Simulation summary

orthorhombic CoCuCrS4 [P222] was studied in HSE06 (remark: doubtful), where its largest local magnetic moment (spin contribution) equals 2.314 μB.
Cl incorporated on the S sublattice (site 4 of 7) in monoclinic NbW3S7Se [Cm] (1 out of 14) was studied in MACE-MPA-0 (machine-learned potential) (remark: doubtful: it includes the strain energy of another functional's geometry), where its ΔE_sub equals 0.1 eV.
A neutral Si vacancy (site 1 of 4) in CSi7 [P-4m2] (32-atom cell) was studied in r²SCAN, where its density of electronic states g(E) within roughly 0.4 eV on either side of the Fermi level equals 0.165 states/eV per atom.
Within PBEsol, MgTi3O6 [R-3] is found to have a lowest zone-center optical phonon frequency (negative if imaginary) of 195.9 1/cm.